Task: estimate the r²SCAN result for BiNiO2F in Cc.
Answer: volume 12.8 Å³ per atom

Q: What does r2SCAN+U+rVV10 give for molybdenum oxytrichloride (MoOCl3) in P-42_1m?
A: The volume is 22.3 Å³ per atom.

Q: What does r2SCAN+rVV10 give for Pt2Ga2Te5 in P63/mmc?
A: The formation energy is -0.32 eV per atom.

Task: estimate the r²SCAN result for tugarinovite (molybdenum dioxide).
Answer: bulk modulus 279 GPa

Q: What does r2SCAN+rVV10 give for P2O5 in Pmn21?
A: The theoretical band gap is 6.04 eV.
In the lab, P2O5 (amorphous) shows an optical gap of 8.6 eV (UV absorption edge).

Q: What does PBEsol+DMFT at 600 K with a fixed double counting, paramagnetic give for Zr2Cr3Bi in P2_1/m (double counting: fixed, bands: pbesol, kelvin: 600)?
A: The paramagnet's gap by DMFT is 0.0 eV, the mass enhancement by DMFT is 2.00, the electronic heat capacity coefficient γ by DMFT, per formula unit is 28.4 mJ/(mol K²), the paramagnet's largest lasting local moment along one axis by DMFT is 1.52 μB and the largest instantaneous local moment along one axis by DMFT is 2.65 μB.

Task: estimate the r²SCAN result for Sr2AgCdSnBi in P3m1.
Answer: volume 29.8 Å³ per atom

Task: estimate the the RPA on formation and cohesion (on r2SCAN's orbitals) result for rock-salt barium sulfide in Fm-3m.
Answer: formation energy by the RPA -2.44 eV per atom and cohesive energy by the RPA 4.70 eV per atom
When BaS (Fm-3m) is measured, the formation enthalpy is -460 kJ/mol (298 K) and the cohesive energy is 918 kJ/mol, or 4.76 eV per atom (heats of formation).

Task: estimate the r2SCAN+U result for Ca2Cu3Mn3Ti2Tc6O24 in R-3.
Answer: net magnetic moment 0.30 μB per atom

Task: estimate the r2SCAN+U result for Fe3GaVO8 in Cm.
Answer: volume 11.4 Å³ per atom

Q: What does r2SCAN+rVV10 give for ZnGa2HfS6 in C2?
A: The formation energy is -1.14 eV per atom.

Q: What does r²SCAN give for CaNF in C2/m?
A: The largest atomic moment is 0.33 μB, the magnetisation is 0.00 T and the lead of parallel spins over the best other order is -67 meV per magnetic atom.

Q: What does r2SCAN+rVV10 give for BiZn2Mn2GaTe4 in R3m?
A: The bulk modulus is 46 GPa.

Task: estimate the r²SCAN result for CaNiN2 in P4/mmm.
Answer: volume 14.2 Å³ per atom

Task: estimate the r²SCAN result for BaAgZnO3 in Cm.
Answer: net magnetic moment 0.00 μB per atom

Q: What does r2SCAN+U give for Li3Co2CrO6 in P-3m1?
A: The net magnetic moment is 0.00 μB per atom.